DFT results

Formula, Space group, System, Method, Remark, Result
NaCu3ZrTeSeS2, Cm, -, HSE06, -, harmonic mean of the directional hole effective masses 0.619 m_e; VRH shear modulus G 19.47 GPa; aggregate Young's modulus Y (VRH) 49.28 GPa; Poisson's ratio (Hill) 0.266; aggregate compressional wave velocity V_P 3.643 km s⁻¹; shear sound speed (polycrystalline) 2.059 km s⁻¹
Cu2GeSSe2, Imm2, "(010) surface, 11.5 Å film", r2SCAN, doubtful: it includes the strain energy of another functional's geometry, surface energy σ 0.29 J m⁻²
Al4N3P, P3m1, "neutral missing aluminum atom (site 3 of 4), 32-atom cell, chemical potentials of the pure elements", PBEsol, -, formation energy 4.70 eV
GeTiTe3, R-3, -, rMS-RPBEl, -, magnetic moment 0.11 μB per atom
zirconium titanium tin silicide Zr3Ti3Sn2Si, P-62m, "hafnium atom occupying a zirconium lattice site, on 1 of 9 sublattice sites", HSE06, -, substitution energy E_sub 0.29 eV
Hf-Ta-Nb compound HfTa4Nb5, P4/mmm, "(101) face, slab thickness = 6.4 Å", r2SCAN+D3(BJ)-ATM+SOC, -, work function 3.83 eV
Ag2Cd3HgAl2S8, Pm, -, PET-OMat-S (machine-learned potential), -, bulk modulus B 49 GPa
Sc2Pt9Ni, P4/mmm, -, r2SCAN, -, density of states within about 0.4 eV of the Fermi energy 0.930 states/eV per atom
lanthanum yttrium lutetium oxide La2YLuO6, P2_1/c, "strontium atom occupying a lanthanum lattice site, on 1 of 8 sublattice sites", HSE06, -, calculated widest gap in the density of states around E_F 6.026 eV; calculated occupied-unoccupied gap 0.000 eV; total magnetization of the cell 1 μ_B; maximum spin magnetic moment on a single atom 0.207 μ_B
La-Ag-Sn compound LaAg2Sn2, I4/mmm, "(100) face, slab thickness = 6.8 Å", LDA, -, work function 4.10 eV
TaPt2Se3Te3(010) slab, Cm, slab thickness = 3.8 Å, HSE06, -, density of states within about 0.2 eV of the Fermi energy 0.544 states/eV per atom
Ce-Pd-Ga compound CePdGa6, P4/mmm, "neutral antisite cerium on the gallium sublattice (next to 5 Ga), 32-atom supercell", PBEsol, doubtful, density of states within about 0.4 eV of the Fermi energy 1.516 states/eV per atom; electron spin polarization in an energy window around E_F 45.29 %